{"formula": "ordered Hf0.5Zr0.5PtSe4", "sg": "No. 12", "xc": "HSEsol", "remark": "doubtful: it includes the strain energy of another functional's geometry", "energy relative to the composition-weighted average of HfPtSe4 and ZrPtSe4 in their P2/m forms [meV atom⁻¹]": 0.277}